Computed values

Q: What does GGA-PBEsol give for the AlPd$_{2}$Y$_{2}$ (100) surface (#127) (11.1 Å film)?
A: The work function is 3.18 eV.

Task: estimate the r²SCAN+SOC result for a neutral niobium vacancy (site 1 of 2) in Nb$_{3}$ZrN$_{4}$ (#187) (32-atom cell, from the pure elements).
Answer: defect formation energy 3.10 eV

Q: What does rVV10 give for AsSe$_{2}$ (#12)?
A: The energy of formation is -0.05 eV per atom.

Task: estimate the BLYP result for the TiBaH$_{4}$ (11$\bar{2}$0) surface (#166) (5.2 Å film).
Answer: work function 0.98 eV

Task: estimate the GGA-PBEsol result for substitutional iodine on the tellurium site in Sr$_{2}$TeH$_{2}$ (#139) (1 in 9).
Answer: substitution energy 0.47 eV

Q: What does LDA give for PdCoY$_{4}$ (#15)?
A: The density of states within about 0.4 eV of the Fermi level is 1.167 states/eV per atom.

Q: What does HSE give for the IrScO$_{4}$ (001) surface (#14) (7.0 Å film)?
A: The computed band gap is 0.55 eV.

Task: estimate the SCAN+rVV10 result for AlCu$_{4}$Au$_{5}$ (#123).
Answer: density of states within about 0.4 eV of the Fermi level 0.279 states/eV per atom

Task: estimate the r²SCAN result for substitutional iron on the cobalt site (next to 11 Co and 1 Si) in Co$_{8}$Si (#139) (1 in 24).
Answer: lattice constant a 7.470 Å, lattice constant c 3.512 Å, mean distance from the doped site to its 12 nearest neighbours 2.494 Å and change in volume per atom 0.166 %

Q: What does MEAM (force field) give for Y$_{3}$Mg$_{2}$ (#123) (remark: without LO-TO splitting)?
A: The top optical phonon is 195 cm⁻¹.

Q: What does LDA give for a neutral zinc antisite on the indium site in In$_{2}$ZnSe$_{4}$ (#111) (28-atom cell, from the pure elements) (remark: doubtful: it includes the strain energy of another functional's geometry)?
A: The defect formation energy is 1.12 eV.

Q: What does MS0 give for the α-YC$_{2}$ (001) surface (12.3 Å film)?
A: The work function is 4.05 eV.

Q: What does HSE give for h-Al$_{2}$Ti?
A: The density of states within about 0.4 eV of the Fermi level is 0.344 states/eV per atom.

Task: estimate the r²SCAN+SOC result for substitutional tantalum on the tungsten site (next to 4 Mo and 4 W) in MoW$_{2}$Nb (#216) (1 in 16).
Answer: substitution energy -0.20 eV

Task: estimate the GGA-PBEsol result for the Hf$_{2}$La$_{2}$O$_{5}$Se$_{2}$ (101) surface (#139) (8.0 Å film).
Answer: electron affinity 2.32 eV

Task: estimate the r²SCAN+rVV10 result for the CrNa$_{3}$O$_{4}$ (100) surface (#121) (10.0 Å film).
Answer: net moment 0.12 μB per atom

Task: estimate the GGA-PBEsol result for the Ag$_{4}$RhSc$_{5}$ (101) surface (#123) (13.0 Å film).
Answer: surface energy 1.51 J/m²

Q: What does r²SCAN give for Au substituting for Ir in D019 WIr3 (P63/mmc) (1 in 18)?
A: The density of states within about 0.4 eV of the Fermi level is 0.581 states/eV per atom.

Task: estimate the r²SCAN+D3(BJ) result for substitutional strontium on the yttrium site in YBa$_{2}$B$_{2}$O$_{6}$Cl (#11) (1 in 4) (remark: doubtful: it includes the strain energy of another functional's geometry).
Answer: substitution energy 4.59 eV

Task: estimate the HSE result for a neutral titanium vacancy in Nb$_{3}$Ti$_{2}$CN$_{4}$ (#187) (40-atom cell).
Answer: density of states within about 0.4 eV of the Fermi level 0.230 states/eV per atom

Q: What does GGA-PBEsol give for substitutional gold on the magnesium site in Al$_{4}$YMg (#164) (1 in 6)?
A: The substitution energy is -0.13 eV.

Q: What does PET-MAD-S 1.6 (machine-learned potential) give for CdPb$_{2}$S$_{3}$ (#44)?
A: The shear modulus (Hill average) is 14.76 GPa, the Young's modulus (Hill average) is 38.09 GPa, the Poisson's ratio (Hill average) is 0.291, the longitudinal speed of sound in a polycrystal is 2.720 km/s, the transverse speed of sound in a polycrystal is 1.478 km/s and the elastic Debye temperature is 166.7 K.

Q: What does r²SCAN give for the TiSnO$_{3}$ (010) surface (#11) (7.5 Å film)?
A: The surface energy is 0.49 J/m².

Task: estimate the r²SCAN result for a neutral nitrogen vacancy in Hf$_{3}$C$_{2}$N (#164) (54-atom cell).
Answer: mean outward shift of the defect site's first shell of neighbours 0.066 Å and largest shift of a host atom 0.070 Å